First-principles data

- Ti2CSb (R-3m), (11-20) surface, 6.4 Å film: LDA (VWN) DOS within ~0.2 eV of E$_F$ 0.693 states/eV per atom
- Zn6Cd2SeTe7 (Pmm2): DFT (r2SCAN) calculated band gap 1.08 eV
- Hf$_4$TaSSe$_9$ (P1), neutral vacancy on the Se sublattice (site 5 of 9), 30-atom supercell: DFT (r2SCAN) DOS within ~0.4 eV of E$_F$ 0.211 states/eV per atom
- Zr6AlTe2 (P31m): HISS DOS within ~0.4 eV of E$_F$ 0.562 states/eV per atom
- ZrSn3S6Se2 (P3m1), As substituting for S (site 4 of 6), 1 in 18: MACE-MPA-0+D3(BJ) (machine-learned potential) substitutional energy 1.60 eV
- PbCdS2 (P1), neutral S vacancy (site 6 of 6), 24-atom cell, from the pure elements: hybrid DFT (HSE06) (remark: doubtful: it includes the strain energy of another functional's geometry) ΔE$_f$ 2.21 eV
- V$_2$Mo$_{13}$ (010) surface (P$\bar{1}$), slab thickness = 12.7 Å: DFT-PBEsol DOS within ~0.2 eV of E$_F$ 0.743 states/eV per atom
- Mg2RhBiO6 (R3), neutral Bi interstitial, 40-atom cell, from the pure elements: mBEEF (remark: doubtful: it includes the strain energy of another functional's geometry) ΔE$_f$ 2.55 eV
- FrCuF3 (I4/mcm): vdW-DF2 formation energy per atom -2.29 eV per atom
- In$_6$Bi$_2$SbSe$_3$ (C2/m): DFT-PBEsol formation energy per atom -0.21 eV per atom
- A-type yttria (P$\bar{3}$m1), H dopant on an O site (6-fold site), dopant: H, 11.1%: DFT (r2SCAN) lattice constant a 3.709 Å, unit-cell parameter c 5.775 Å, ⟨d⟩ from the doped site to its 6 NNs 2.656 Å, ΔV$_{atom}$/V$_{atom}$ 1.678 %
- HfZr$_2$NbN$_4$ (I$\bar{4}$m2), neutral vacancy on the Hf sublattice, 32-atom supercell: DFT (r2SCAN) average outward movement of the atoms coordinating the defect site 0.061 Å, greatest distance moved by any host atom 0.153 Å